Simulation summary

When the first transition state in the aqueous cleavage of the Ti-N bond of Ti(OH)3-NH2 (a cluster model of the oxidised surface of a nitride of Ti) by HCl (3 further explicit waters, etchant at 1 mol/L, its parts already together, a path on which the metal first binds the new group; at this point: Ti-Cl forms) is calculated with ωB97M-V/SMD//B3LYP-D4, the Wiberg bond order between the central Ti and the leaving N is 1.23, the intrinsic atomic orbital partial charge on the central titanium atom is 1.47 e, the IAO charge q(N) of the leaving atom is -0.82 e and the WBI of the forming Ti–Cl bond is 0.12.
We ran hybrid DFT (HSE06) on silicon substituting for zinc together with added hydrogen near the amorphous HfO2/amorphous InGaZn4O7 interface (within non-crystalline InGaZn4O7, 2.3 Å from interface no. 1) (remark: one site in one model; not checked against measurements) and found that its defect passivation energy, H2 molecule reference, mid-gap Fermi level of amorphous InGaZn4O7 (negative = energy released) is -1.38 eV.
When the band of the O-H stretch of OH bonded to Ge (3 modes per cell) at the reacting site before the step O-H* + MoO2Cl2 → O-MoO2Cl* + HCl on Ge(100)-(2×1) with coadsorbed OH and H (one pair per dimer, all OH along one edge of the dimer row) (lateral cell size 1.3 nm²) is calculated with r²SCAN+rVV10, the ν̃_harm of the band's lowest-wavenumber component is 3752 1/cm and the highest harmonic frequency in the band is 3762 1/cm.
When the ligand transfer F* + Si(CH3)4 → CH3* + SiF(CH3)3, which hands CH3 to a top Al atom (originally bonded to 2 O and 2 F) on amorphous Al2O3 with 7.2 F/nm² (lateral cell area of 1.11 nm²) is calculated with r²SCAN+rVV10 (remark: this method missed its lab check on barriers; a higher saddle may lie on the way; one patch of a glass that a learned potential made; the surface is metastable, as it has a lower form), the intrinsic activation energy (relative to the adsorbed reactant) is 1.44 eV, the energy of the transition state relative to the isolated reactants is 0.92 eV, the Ea,rev (from the adsorbed products) is 1.00 eV and the effective barrier including desorption, defined as the largest rise from any state to a later state is 1.44 eV.
We ran HISS on defect complex V_O + 2 F near the heterointerface of an amorphous Al2O3 film on amorphous InGaZnO4 (within non-crystalline InGaZnO4, 6.4 Å from interface no. 1) (remark: one site in one model; not checked against measurements) and found that its binding energy of 2 F relative to free atoms (positive = bound), in charge state 0 before and after is 9.19 eV and its total energy gain from adding 2 free F atoms, with the Fermi level at the bottom of the conduction band of amorphous InGaZnO4 is 9.19 eV.
We ran r²SCAN+rVV10 on SiMe2Cl2 adsorbed on Ru(0001), with a full layer of H in fcc hollows (molecularly adsorbed at 0.99 per nm²) and found that its Bader charge on the adsorbate (net, positive for electron loss) is -0.01 e and its work function change upon adsorption is -0.63 eV.
We ran a mean-field microkinetic model on r²SCAN+rVV10//rev-vdW-DF2 (worse than guessing on published processes) on thermal ALD of Ir on Ir(111) from Ir(CH2CHCH2)3, then O2, then CH3OH (doses: 10 Pa for 2 s then 100 Pa for 10 s then 100 Pa for 10 s, with 5 s purges) (remark: this model missed its lab check; the precursor already loosens a ligand as it lands; the model has no sink for the precursor's carbon, so any that stays limits growth; no growth of Ir, with solid C favoured; that may be false, as this functional puts deposition too far uphill; not yet steady) and found that its net growth per cycle (GPC) of Ir at 100 °C is 0.090 atoms/nm².
We ran HSE06 on r²SCAN+rVV10 geometries on wurtzite AlN containing 16.7 at.% yttrium relative to total cations (Al40Y8N48 SQS (one configuration), (0001) film strained biaxially by +3%, homogeneous +P to -P or reverse switching through the layered hexagonal structure) (remark: not checked against measurements) and found that its ΔEsw (switching barrier) is 216.9 meV per formula unit.